- polar orthorhombic (Pca21) Hf0.25Zr0.75O2, stress-free, one quasi-random Zr24Hf8O64 cell: LDA (remark: not checked against measurements) ε<sub>∞</sub> (mean) 5.42
- 4H-SiC (P6<sub>3</sub>mc), point defect P<sub>C</sub>, lowest-energy structure taken separately for each charge: r2SCAN (remark: not checked against measurements) lowest principal value of the elastic dipole tensor for q = +1, E<sub>F</sub> = E<sub>VBM</sub> (positive = expansive) 13.8 eV, elastic dipole P<sub>mid</sub> (intermediate eigenvalue, positive for outward expansion of the crystal), charge +1, E<sub>F</sub> = VBM 18.1 eV, highest principal component of the elastic dipole tensor, P<sub>max</sub> (charge state +1, Fermi level at the valence band maximum, positive for expansion of the host) 18.1 eV
- amorphous In-Ga-Zn-O (In:Ga:Zn = 1:2:1), O vacancy (charge +1; the missing O was bonded to 2 In, 1 Ga and 1 Zn; nearest metals Zn at 2.1 Å, In at 2.2 Å, In at 2.3 Å, Ga at 2.5 Å and In at 3.3 Å): HSE06 on r2SCAN geometries (remark: not checked against measurements; a learned potential made the glass; this form is never the stable one in HSE06) In, Ga and H hyperfine-induced ESR width (SD of the full spectrum about its centre) 170.2 mT, overall ESR hyperfine broadening from In, Ga and H nuclei (standard deviation σ, single dominant nucleus excluded) 33.6 mT, effective fraction of the ~170-atom cell over which the spin is delocalised (participation ratio) 0.061
- α-Al2O3 (R-3c), C on Al's site next to interstitial H, charge +1, spin 1/2, about C1 symmetry, nucleus: Al with 6 O at 1.82 to 2.22 Å, 3.23 Å from the atom with the most spin: DD-PBE0 on HSE06 geometries (remark: this charge is never the stable one; the isotropic part lacks core polarization) ²⁷Al isotropic hyperfine coupling constant 11.3 MHz, ²⁷Al dipolar hyperfine coupling b (A<sub>∥</sub> = a<sub>iso</sub> + 2b) 1.23 MHz
- oxygen vacancy in amorphous indium–gallium–zinc oxide (In:Ga:Zn atomic ratio 2:1:1): HSE06 (remark: a learned potential made the glass; probably too shallow; leaves out levels buried in the valence band; some of its traps are shallow in r2SCAN, and may ionise in a larger cell) standard deviation across sites of the occupied Kohn–Sham defect state energy, in the 0 charge state 0.35 eV
- Si-N cleavage reaction in the SiN_x wet etch by aqueous HF (model cluster Si(NH<sub>2</sub>)(OH)<sub>2</sub>-NHSiH<sub>3</sub>), 3 additional explicit H₂O, etchant at 1 mol L⁻¹, associative reaction path: ωB97M-V/SMD//B3LYP-D4 (remark: this method missed its lab check; in ωB97M-V/SMD it lies below a neighboring minimum, so is no barrier from that side) Gibbs free energy of the second transition state (H transfer) relative to the separated reactants at 25 °C 14.1 kJ mol⁻¹, free energy at 25 °C of the third activated complex (2 hydrogen transfers) with the separated reactants taken as zero 13.8 kJ mol⁻¹
- bare Mo(110), MoCl5 adsorbed on a full inhibitor layer of HCOOH (bound by HCOOH → CHO2* + ½ H2; 7.2 per nm²), less one molecule per cell,, 1.54 nm² cell: transition-state theory on optB88-vdW//r2SCAN+rVV10 (remark: not checked against measurements; with estimated vibrations) Arrhenius activation energy of molecular desorption at 400 °C 2.13 eV, log10 of the rate constant for non-dissociative desorption in s⁻¹ at 250 °C -2.5, log10 of the rate constant for non-dissociative desorption in s⁻¹ at 400 °C 2.1, log10 of the rate constant for non-dissociative desorption in s⁻¹ at 550 °C 5.0
- amorphous In-Ga-Zn-O (In:Ga:Zn = 2:2:1), O atom (bonded to 1 In and 2 Ga; 2.70 Å from the defect) at interstitial H (charge -1; as H on metal; nearest metals In at 1.8 Å, Ga at 2.7 Å, In at 2.9 Å, Ga at 3.3 Å and Ga at 3.7 Å): r2SCAN (remark: not checked against measurements; a learned potential made the glass; usually not the lowest form at this charge; includes a lasting rearrangement of the glass; without the cell's charged background, about 0.2 eV higher per unit of positive charge; with the core hole its sign may differ) initial-state ΔBE(O 1s) vs. the O mean in the defect-free film 0.57 eV, initial-state contribution to the O 1s binding energy shift, referenced to the same atom with no defect present -0.13 eV
- gaseous RuHF2⁺, triplet, cation of: difluorohydridoruthenium: r2SCAN-D4//ωB97X-D3(BJ) electronic energy difference E(quintet) − E(triplet) 0.04 eV
- c-Si, (Al<sub>Si</sub>–Au<sub>Si</sub>) defect complex, overall spin moment 1 μB when the defect charge is +1, 2 μB when it is 0: HSE06 (remark: the spin is unsure; from an extrapolated curve; such barriers missed their lab check, and real ones can be far lower) classical hole capture barrier at charge 0 from the configuration coordinate diagram 0.05 eV
- gas-phase reaction MoH2Cp2 + Si(NH2)3 → MoHCp2 + SiH(NH2)3, second reactant: a molecular model of a K centre, which is a threefold Si with an unpaired electron; surface modeled: silicon nitride: ωB97X-D3(BJ) Mo–H bond distance (reacting bond, first reactant) 1.67 Å, Mayer bond order in reactant 1 of the Mo–H bond involved in the reaction 0.84, Hirshfeld charge q_Mo in reactant 1 0.35 e
- separation of gas-phase Zr(NH<sub>2</sub>) into neutral Zr and NH<sub>2</sub> fragments: r2SCAN-D4//ωB97X-D3(BJ) (remark: not checked against measurements; a ground state's spin is unsure; an atom's spin-orbit lowering may be too small) BDE(0 K) 3.95 eV
- Si4O5N2 on Si(001), added F atom (bonded to 1 Si at 1.58 Å; 2.9 Å into the amorphous Si4O5N2 from the interface) at a Si dangling bond (backed by two N and one O) with added F (charge 0; 2.4 Å into the amorphous Si4O5N2 from the interface) in a stack: HSE06 ΔSCF (remark: atoms' shifts narrowly missed their lab check; one small model of the interface) binding energy of the fluorine 1s core level with respect to the top of the silicon valence band, calibrated on one measured line 685.93 eV
- the gas-phase dissociation SO2H2⁻ → HSO2⁻ + H: ωB97M-V//ωB97X-D3(BJ) (remark: not checked against measurements; the ion is at best metastable; a dipole-bound anion wouldn't show in this basis) dissociation energy at 0 K 0.28 eV
- interstitial H in amorphous In-Ga oxide (In:Ga = 1:1), 180-atom sample no. 2: HSE06 + transition-state theory with r2SCAN prefactors (remark: a learned potential made the glass; the activation energy is too high, to judge by measurements; the highest saddle's energy is only estimated) E<sub>a</sub>(D) of the defect (q = +1, 100–400 °C) 1.31 eV, log10 of the frequency factor D<sub>0</sub> for diffusion in cm²/s, charge +1, 100–400 °C -1.1
- amorphous In-Ga oxide (In:Ga = 3:1), O atom (bonded to 2 In and 1 Ga; 3.43 Å from the defect) at interstitial H (charge -1; as a hydroxyl; nearest metals In at 2.6 Å, Ga at 2.8 Å, Ga at 2.8 Å, In at 2.9 Å and Ga at 3.0 Å): HSE06 on r2SCAN geometries (remark: such values missed their lab check; a learned potential made the glass; it may ionize in a larger cell; metals trap two of the electrons, and in HSE06 such forms are almost never as stable as charge +1; the sign means little, as η is near 1) C_Q(¹⁷O) 4.23 MHz